{"formula": "Pd2YGe2", "sg": "#139", "case": "(100) facet, 4.2 Å slab", "xc": "hybrid DFT (HSE06)", "theoretical band gap [eV]": 0.00}